Calculated properties

## Li2MoTcO6 (R3)
r2SCAN+U results
largest atomic moment: 1.44 μB
magnetisation: 0.00 T
lead of parallel spins over the best other order: -75 meV per magnetic atom

## Mn3Co (0 0 1) surface (P42/mnm)
r2SCAN results
surface energy: 2.0 J/m²